Simulation summary

MS-PBEl gives BiIn<sub>2</sub>Sb (#11) (biaxially strained by +0.75% in the (100) plane) a computed band-gap energy of 0.00 eV.
rev-vdW-DF2 gives Mo<sub>2</sub>VS<sub>4</sub>Te<sub>2</sub> (#156) a formation energy of -0.71 eV/atom.
DFT (PBEsol) gives Zn<sub>2</sub>Hg<sub>2</sub>SeTe<sub>3</sub> (#115) a mean atomic volume of 29.6 Å³ per atom.
DFT (PBEsol) gives ordered Sn<sub>0.2</sub>Ge<sub>0.8</sub> (#166) a mean atomic volume of 25.1 Å³ per atom.
DFT (PBEsol) predicts that Mg<sub>3</sub>BeS<sub>2</sub>Se<sub>2</sub> (#160) has an electron effective mass of 0.24 m0.
DFT (PBEsol) gives ZrHgCu<sub>2</sub>S<sub>2</sub>Te<sub>2</sub> (#5) (-2.25% [001] uniaxial strain) a mean atomic volume of 24.5 Å³ per atom.
r2SCAN meta-GGA gives Mo<sub>14</sub>NbTi (#65) (+3% [001] uniaxial strain) a near-Fermi-level density of states (DOS, window half-width ≈ 0.4 eV) of 0.564 states/eV per atom and a tension-positive uniaxial stress of 7.888 GPa.
r2SCAN+rVV10 gives C<sub>10</sub>H<sub>14</sub>O<sub>4</sub>Pt (#2) (under an applied pressure of 6 GPa) a lowest q = 0 optical phonon frequency ν<sub>opt</sub> (minus sign if imaginary) of 41.54 cm⁻¹.